Calculated properties

| compound | symmetry | method | me* [m_e] |
|---|---|---|---|
| Ge2 H2 Na2 O8 Sn1 | P-1 | r2SCAN meta-GGA | 0.42 |